First-principles data

At the GGA-PBEsol level, orthorhombic hafnium zirconium molybdenum silicide HfZrMoSi2 in Cmmm shows an average DOS within approximately ±0.4 eV of the Fermi level of 0.384 states/eV per atom, a Hill shear modulus of 117.6 GPa, an E_Hill of 289.7 GPa, a Γ-point frequency of the computational cell's topmost phonon branch of 461.5 cm⁻¹, an E_mix (ref. Hf2MoSi2 and Zr2MoSi2, both P4/mbm) of 0.142 meV/atom and a ν (Hill average) of 0.232. According to vdW-DF3-opt2, a (100) thin film of intermetallic Pd2Au6Al (thickness t ≈ 14 Å (ordered-cell indices), Ag substitution at the outermost Au sites) has a work function Φ of 4.8 eV. At the r2SCAN+rVV10 level, a nitrogen atom occupying an oxygen lattice site (NO) in tetragonal francium nickel oxide Fr2NiO2 in I4/mmm (sublattice concentration 1/10) shows a net spin magnetisation per cell of 9 μ_B and a largest local spin magnetic moment μ_spin of 1.308 μ_B. At the HSE level, TiMnO4 in P2/c (remark: not the ground state) shows a mean atomic volume of 10 A^3/atom.